Simulation summary

Task: estimate the TASK on r²SCAN geometries result for monoclinic Ga2O3 (β phase, C2/m) with a substitutional Mo density of 6.3×10²⁰/cm³ (1.67% of the Ga lattice sites) (periodic array of neutral dopants, site beside 6 O, at the undoped r2SCAN lattice, no spin-orbit coupling) (remark: not checked against measurements).
Answer: mean energy of the minority-spin Mo d level in the conduction band (above the valence band edge) 6.42 eV, bottom of the minority-spin Mo d level in the conduction band (above the valence band edge) 6.16 eV, top of the minority-spin Mo d level in the conduction band (above the valence band edge) 6.69 eV, electron filling of the minority-spin molybdenum d level within the conduction band 0.0 % and share on Mo of the minority-spin Mo d level in the conduction band 61 %

Task: estimate the ωB97M-V/SMD//B3LYP-D4 result for the aqueous-phase peracetic acid oxidation of the Si-Ge bond in a SiH2(GeH3)-GeH3 cluster representing SiGe (3 further explicit waters, etchant at 1 mol/L, one-step oxidation) (remark: this method missed its lab check).
Answer: electronic energy of the entrance-channel complex relative to the separated-reactant asymptote -29.1 kJ mol⁻¹, electronic energy of the transition state relative to the separated reactants (Si-O forms, Ge-O forms, Si-Ge breaks, O-O breaks and H transfer) 64.9 kJ/mol and Eel(product complex) − Eel(separated reactants) -463.3 kJ mol⁻¹

Q: What does LDA on r²SCAN+rVV10 geometries give for a free-standing (101) film of 8 cation layers cut from polar orthorhombic (Pca21) HfO2 (polar axis c, with 1 H2O taken up on each face per 36 Å² cell) (remark: not checked against measurements; it may have no barrier to the lower form; sensitive to the arrangement of H; only metastable)?
A: The vacuum level difference between the polar faces (positive minus negative) is -2.00 eV.

Task: estimate the HSE06 result for Ga16Co3Y4 in P4/mmm, #123 (r2SCAN structure).
Answer: G/A (ballistic) across (001) 0.0926 ×10¹⁵ S/m², G/A (ballistic) across (100) 0.228 ×10¹⁵ S/m², G/A (ballistic) across (110) 0.223 ×10¹⁵ S/m², G/A (ballistic) across (101) 0.209 ×10¹⁵ S/m² and G/A (ballistic) across (111) 0.211 ×10¹⁵ S/m²

Q: What does harmonic transition-state theory on RPBE//rev-vdW-DF2 give for dissociation of adsorbed SiHBr2 into SiBr2* and H* on Si-terminated TaSi2(10-12)?
A: The log₁₀ of the forward rate constant kf (s⁻¹) at 200 °C is 11.6, the log₁₀ of the forward rate constant kf (s⁻¹) at 300 °C is 11.9, the log₁₀ of the forward rate constant kf (s⁻¹) at 400 °C is 12.2 and the log10 of the backward rate constant in site⁻¹ s⁻¹ at 300 °C and unit coverages is 10.9.

Task: estimate the r²SCAN+rVV10 result for one V atom on free-standing monolayer h-BN with a six-atom hole (one ring) whose 6 rim atoms each carry one H (remark: this method missed its lab check).
Answer: −ΔE_ads at the most stable site, relative to the free atom 0.81 eV, energy at the penetration transition state, referenced to the free atom -0.23 eV, most favourable site energy per V atom relative to bulk V 4.10 eV, ΔETS for passing through the sheet (ref. bulk V) 4.68 eV, energy of the lowest-energy site referenced to the adatom on the pristine sheet -0.14 eV and transition-state energy for passing through the sheet, relative to an adatom on the pristine sheet 0.43 eV

Q: What does HISS give for an O vacancy with added N near the interface of monoclinic HfO2(001) on amorphous SiO2 (0.2 Å into the monoclinic HfO2 from interface 1) (remark: one site in one model; the defect moves or rebonds away from this site; includes a wider rearrangement of the stack; not checked against measurements)?
A: The E_bind of N (isolated-atom reference, positive = stable against loss of the atom), same charge +2 with and without the atom is 1.17 eV and the binding energy (positive if bound) relative to a free N atom (Fermi level at the VBM of monoclinic HfO2) is 2.94 eV.

Task: estimate the r2SCAN result for complex of one oxygen vacancy and 2 fluorine atoms near the a-Al2O3/a-InGaZnO4 interface (2.0 Å into the amorphous Al2O3 from interface 1) (remark: one site in one model; a lower structure may be missing; not checked against measurements).
Answer: interstitial-F binding energy (positive if bound) relative to 2 separate F_i 4.2 Å into amorphous Al2O3, Fermi energy at the a-InGaZnO4 VBM 2.12 eV, binding energy of 2 F atoms relative to separate interstitials 4.2 Å into amorphous Al2O3 (positive if bound), Fermi level in the middle of the amorphous InGaZnO4 band gap 2.12 eV and EB (bound if positive) relative to 2 separate interstitial F atoms at 4.2 Å in a-Al2O3, for EF = E_CBM(a-InGaZnO4) 2.12 eV

Q: What does harmonic transition-state theory on r²SCAN+rVV10//rev-vdW-DF2 give for the reaction NbCl5* + SiI3* → NbCl4* + SiClI3* on Si-terminated NbSi2(10-12) (remark: the same calculation in rev-vdW-DF2 missed its lab check on barriers; a lower path, on which other bonds change too, may exist; further bonds break past the saddle)?
A: The 200 °C forward rate constant per site at unit coverages, log10(k/s⁻¹) is 0.2, the 300 °C forward rate constant per site at unit coverages, log10(k/s⁻¹) is 2.3, the 400 °C forward rate constant per site at unit coverages, log10(k/s⁻¹) is 3.8 and the log10 of the backward rate constant in site⁻¹ s⁻¹ at 300 °C and unit coverages is 7.8.

Task: estimate the LDA on r²SCAN+rVV10 geometries result for an isolated slab with 4 metal-atom layers built from bulk P21/c ZrO2 in the (-111) orientation (bare) (remark: not checked against measurements).
Answer: surface formation energy (mean of both faces) 1.29 J m-2, total energy relative to the bulk m-phase (P21/c) 447.9 meV per cation and absolute difference in E_vac between the top and bottom surfaces 0.00 eV

Q: What does PBEsol ΔSCF on r²SCAN+rVV10 geometries give for a C atom (bonded to 3 H and N; C-N 1.50 Å; one of 4 alike) of intact adsorbed SiH(NMe2)3 on clean AlN(10-10) surface (coverage 1.08 per nm²) (remark: not checked against measurements; at best metastable, as a reacted form is lower)?
A: The C 1s binding energy shift with respect to C bound to 3 H and one N in gaseous tris(dimethylamino)silane is 0.20 eV.

Task: estimate the r2SCAN result for a C_i-Te_Si pair in diamond cubic silicon in Fd-3m, #227 (charge +2, C1 symmetry, atom: the defect's C, with 4 Si as neighbours).
Answer: maximum eigenvalue of the atom's 3×3 on-site Hessian block (all other atoms frozen) 25.9 eV/Å², middle eigenvalue of the on-site force-constant matrix with all other atoms held fixed 17.6 eV/Å² and on-site force constant along the softest direction (all other atoms fixed) 8.59 eV/Å²